DFT results

[r²SCAN+rVV10] Si(110) with adsorbed H covering the rest of the surface, band of the antisymmetric deformation of CH3 bonded to Ga (mixed with the antisymmetric deformation of CH3 bonded to Si; 4 modes per cell) at the reacting site after the step Ga(CH3)3(g) → Ga(CH3)2* + CH3* (at two bonded surface atoms (bare Si and bare Si)), 1.3 nm² surface cell (remark: the product may have lower forms): position of the band's lowest-lying mode in the harmonic approximation = 1431 cm-1, max. harmonic freq. in the band = 1441 cm-1
[r²SCAN+rVV10] aminated monoclinic HfO₂(001) bearing 3.8 μ-NH₂ and 3.8 μ-OH per nm², band of the wag of NH2 bonded to two Hf (2 modes per cell) at the reacting site after the step N-H* + HfCl4 → N-HfCl3* + HCl, 1.1 nm² surface cell (remark: such values missed their lab check in r2SCAN+rVV10; the product may have lower forms): position of the band's lowest-lying mode in the harmonic approximation = 796 cm-1, max. harmonic freq. in the band = 805 cm-1, ν̃_harm (E ⊥ surface) = 805 cm-1, harmonic vibrational wavenumber for polarisation in the surface plane = 798 cm-1
[r²SCAN+rVV10] hydroxylated α-cristobalite SiO₂(101) (single silanols, 4.9 OH/nm²), band of the bend of OH bonded to Si (mixed with the bend of OH bonded to Ga; the lower in wavenumber of 2 such; 2 modes per cell) at the reacting site before the step Ga-O-H* + HfCl4 → Ga-O-HfCl3* + HCl (earlier: GaMe3 binds at O-H and loses Me as CH4, then H2O replaces the grafted group's Me with OH, releasing CH4 (twice)), 1.6 nm² surface cell (remark: such values missed their lab check in r2SCAN+rVV10): position of the band's lowest-lying mode in the harmonic approximation = 856 cm-1, max. harmonic freq. in the band = 867 cm-1
[r²SCAN+rVV10] hydroxylated (0001) surface of α-Al₂O₃ at a bridging OH coverage of 15.3 nm⁻², band of the bend of OH bonded to two Al (the 2nd highest in wavenumber of 3 such; 3 modes per cell) at the reacting site after the step Ru(chd)(CO)3 → Ru(chd)(CO)2* + CO (chd = 1,3-cyclohexadiene), 1.4 nm² surface cell (remark: such values missed their lab check in r2SCAN+rVV10; the product may have lower forms; less sure, as it couples to atoms that were held): position of the band's lowest-lying mode in the harmonic approximation = 801 cm-1, max. harmonic freq. in the band = 823 cm-1